Simulation summary

We ran MACE-MPA-0 (machine-learned potential) on P incorporated on the As sublattice (site 1 of 2) in Sc$_{8}$GeAs$_{5}$ [#82] (1 out of 10) and found that its substitutional energy is -0.22 eV.
When a neutral In vacancy (10-fold site) in Ba4SrIn6 [P-6m2] (33-atom cell, from the pure elements) is calculated with HSE06 (remark: doubtful: it includes the strain energy of another functional's geometry), the E$_{f}$ is 1.16 eV.
We ran HSE06 on Li$_{2}$CaHfF$_{8}$ [#82] and found that its calculated largest E$_{g}$ near the Fermi energy is 9.459 eV and its calculated electronic gap between occupied and empty levels is 9.459 eV.
When MnIrSi2 [C2/m] is calculated with BEEF-vdW, the calculated bandgap energy is 0.00 eV.
When Cl incorporated on the O sublattice (6-fold site) in Na$_{2}$MgIrO$_{4}$ [#10] (1 out of 16) is calculated with LAK, the DOS within ~0.4 eV of E$_{F}$ is 0.203 states/eV per atom, the spin polarization P close to the Fermi level is -63.78 %, the M$_{tot}$ per cell is 3.051 μ_B and the largest local spin magnetic moment μ$_{spin}$ is 0.690 μ_B.
When HgZn$_{2}$S$_{3}$ [#4] is calculated with PBEsol (remark: doubtful: it relaxed to a cell whose proportions differ from the given one's by over 8%), the enthalpy of formation is -0.60 eV/atom.
When Pt3In2 [P63/mmc] is calculated with MS1 (remark: doubtful), the DOS within ~0.4 eV of E$_{F}$ is 0.220 states/eV per atom.
We ran HSE06 on a neutral N vacancy in MgSc$_{3}$N [#221] (supercell of 35 atoms) and found that its DOS within ~0.4 eV of E$_{F}$ is 0.485 states/eV per atom.